Compound & System & Method & Remark & Result \\
\hline
slab model of the orthorhombic Pca21 Hf$_{0.5}$Zr$_{0.5}$O$_{2}$ (100) surface (free-standing, 6 cation layers) & both faces modified, each with 1 × (2 Cl replacing one O) per 26 Å² cell, Hf and Zr occupying alternate planes, polar along c & r²SCAN+rVV10 & not checked against measurements & mean bond length of Cl bound to 1 cation (at the polarization's negative face) 2.38 Å; mean Bader charge of Cl bound to 1 cation (at the polarization's negative face) -0.61 e; mean bond length of Cl bound to 2 cations (at the polarization's negative face) 2.56 Å; mean Bader charge of Cl bound to 2 cations (at the polarization's negative face) -0.64 e; mean bond length of O bound to 2 cations (at the polarization's negative face) 1.92 Å; mean Bader charge of O bound to 2 cations (at the polarization's negative face) -1.18 e \\
unsupported (101) nanosheet comprising 5 cationic layers of t-ZrO$_{2}$ (P42/nmc) & reference cell for hkl: 3.6 × 3.6 × 5.2 Å, adsorbate loading per face: 1 HCl per 45 Å² & r²SCAN+rVV10 & not checked against measurements & mean bond length of Cl bound to 1 cation (at the surface) 2.45 Å; mean Bader charge of Cl bound to 1 cation (at the surface) -0.67 e; mean bond length of O bound to 3 cations (at the surface) 2.16 Å; mean Bader charge of O bound to 3 cations (at the surface) -1.33 e; mean bond length of O bound to 4 cations (at the surface) 2.22 Å; mean Bader charge of O bound to 4 cations (at the surface) -1.34 e \\
free-standing (010) slab of monoclinic (P21/c) HfO$_{2}$ with 6 cation layers & 1 O replaced by 2 Cl apiece on each surface per 26 Å² cell & r²SCAN+rVV10 & not checked against measurements & mean bond length of Cl bound to 1 cation (at the surface) 2.39 Å; mean Bader charge of Cl bound to 1 cation (at the surface) -0.65 e; mean bond length of Cl bound to 2 cations (at the surface) 2.53 Å; mean Bader charge of Cl bound to 2 cations (at the surface) -0.65 e; mean bond length of O bound to 2 cations (at the surface) 1.93 Å; mean Bader charge of O bound to 2 cations (at the surface) -1.19 e \\